First-principles data

compound, functional, C-N distance in the transition state (breaking bond) [Å], magnitude of the transition state's imaginary frequency (rigid slab) [cm-1], net Bader charge on the adsorbate in the transition state [e], zero-point correction to the forward barrier [eV]
CHNH2* dissociating to NH2* + CH* on Al/Cu-terminated θ-CuAl2 (101), rev-vdW-DF2, 2.16, 305, -1.60, -0.12
elementary step CNH2* → NH2* + C* on Ni2Al3(10-11) with Al termination, rev-vdW-DF2, 2.12, 345, -2.78, -0.09
CN* → C* + N* on Ir(100), rev-vdW-DF2, 2.01, 525, -0.90, -0.05